Calculated properties

InP, carbon atom occupying a phosphorus lattice site next to a vacancy on the phosphorus sublattice, charge +1, spin 1/2, about Cs symmetry by HSE (remark: this charge is never the stable one) → summed spin population Σρ(C) 0.01 electrons, summed spin population Σρ(In) 0.72 electrons, summed spin population Σρ(P) 0.27 electrons